1. Y2O3 with an amorphous structure, one N2 molecule, at one cell's bottleneck, in a ring of 4 Y and 4 O atoms, centred 1.33 Å from the nearest atom of the undisturbed glass, closest contact N to O 2.00 Å: r²SCAN+rVV10 (remark: a learned potential made the glass; bonds of the glass change; the gas is partly an ion, which semilocal DFT favours; a lower path may be missing) hop distance over the barrier 3.0 Å, maximum host-atom displacement between the endpoints of the migration step 2.1 Å, ETS − E(shallower site) for that single hop at coarser settings 1.05 eV, ΔE‡ for that one hop from the deeper to the shallower site (coarser settings) 1.16 eV
2. Na2Si2O5 with an amorphous structure, one He atom, at one cell's bottleneck, in a ring of 2 Na, 5 Si and 7 O atoms, centred 1.22 Å from the nearest atom of the undisturbed glass, closest contact He to O 2.36 Å: r²SCAN+rVV10 (remark: a learned potential made the glass; bonds of the glass change) hop distance over the barrier 3.4 Å, maximum host-atom displacement between the endpoints of the migration step 0.1 Å, ETS − E(shallower site) for that single hop at coarser settings 0.07 eV, ΔE‡ for that one hop from the deeper to the shallower site (coarser settings) 0.18 eV
3. TiSi2O6 with an amorphous structure, one CO molecule, at one cell's bottleneck, in a ring of 3 Ti, 4 Si and 7 O atoms, centred 2.13 Å from the nearest atom of the undisturbed glass, closest contact C to O 2.46 Å: r²SCAN+rVV10 (remark: a learned potential made the glass) hop distance over the barrier 5.9 Å, maximum host-atom displacement between the endpoints of the migration step 0.7 Å, ETS − E(shallower site) for that single hop at coarser settings 0.79 eV, ΔE‡ for that one hop from the deeper to the shallower site (coarser settings) 0.86 eV
4. LaAlO3 with an amorphous structure, one Ar atom, at one cell's bottleneck, in a ring of 1 Al, 4 La and 5 O atoms, centred 1.65 Å from the nearest atom of the undisturbed glass, closest contact Ar to O 2.60 Å: r²SCAN+rVV10 (remark: a learned potential made the glass; bonds of the glass change) hop distance over the barrier 3.3 Å, maximum host-atom displacement between the endpoints of the migration step 0.9 Å, ETS − E(shallower site) for that single hop at coarser settings 0.55 eV, ΔE‡ for that one hop from the deeper to the shallower site (coarser settings) 0.57 eV
5. hydrogenated amorphous silicon (a-Si:H) containing 10% hydrogen (H12Si108 supercell), one Xe atom, at one cell's bottleneck, in a ring of 12 Si atoms, centred 2.44 Å from the nearest atom of the undisturbed glass, closest contact Xe to Si 2.78 Å: r²SCAN+rVV10 (remark: a learned potential made the glass; one of the path's saddles is unconfirmed, so the barrier may be too low; a lower path may be missing) hop distance over the barrier 4.7 Å, maximum host-atom displacement between the endpoints of the migration step 0.7 Å, ETS − E(shallower site) for that single hop at coarser settings 1.03 eV, ΔE‡ for that one hop from the deeper to the shallower site (coarser settings) 1.96 eV
6. MgAl2O4 with an amorphous structure, one Ar atom, at one cell's bottleneck, in a ring of 4 Al, 1 Mg and 5 O atoms, centred 1.36 Å from the nearest atom of the undisturbed glass, closest contact Ar to O 2.37 Å: r²SCAN+rVV10 (remark: a learned potential made the glass; bonds of the glass change; a lower path may be missing) hop distance over the barrier 3.2 Å, maximum host-atom displacement between the endpoints of the migration step 1.8 Å, ETS − E(shallower site) for that single hop at coarser settings 1.09 eV, ΔE‡ for that one hop from the deeper to the shallower site (coarser settings) 2.93 eV
7. ZrSiO4 with an amorphous structure, one N2 molecule, at one cell's bottleneck, in a ring of 2 Zr, 3 Si and 5 O atoms, centred 1.85 Å from the nearest atom of the undisturbed glass, closest contact N to O 2.26 Å: r²SCAN+rVV10 (remark: a learned potential made the glass) hop distance over the barrier 4.2 Å, maximum host-atom displacement between the endpoints of the migration step 1.1 Å, ETS − E(shallower site) for that single hop at coarser settings 0.74 eV, ΔE‡ for that one hop from the deeper to the shallower site (coarser settings) 2.17 eV